Simulation summary

## chalcopyrite CdSnP2 [I-42d], -2% biaxial strain in the (100) plane
DFT (PBEsol) results
orientationally averaged effective hole mass (harmonic average): 0.093 m₀
strain-induced change in total energy: 5.626 meV per atom
avg. in-plane stress (+ = tension): -1.759 GPa

## Kr [Fm-3m], at 6 GPa
r²SCAN+D3(BJ) results
remark: doubtful
orientationally averaged effective hole mass (harmonic average): 1.034 m₀

## MgCd2Hg2S5 [R3m], at 2 GPa
DFT (r2SCAN) results
orientationally averaged effective hole mass (harmonic average): 0.301 m₀

## wolframite-type InVO4 [P2/c]
DFT (r2SCAN) results
orientationally averaged effective hole mass (harmonic average): 1.230 m₀

## C18H12N4 [P-1]
rVV10 results
remark: doubtful
orientationally averaged effective hole mass (harmonic average): 0.751 m₀

## NaGaW2O8 [P-3m1]
DFT (LDA) results
remark: doubtful
orientationally averaged effective hole mass (harmonic average): 2.670 m₀

## Ba2AuO2I [R-3m]
LAK results
remark: doubtful
orientationally averaged effective hole mass (harmonic average): 4.598 m₀

## KScBi2O6 [R3]
WC results
orientationally averaged effective hole mass (harmonic average): 1.079 m₀